orthorhombic Ag2SnTiS4 in Pmn2_1, (010)-oriented surface, 13.1 Å slab by HISS => computed smallest direct gap 2.161 eV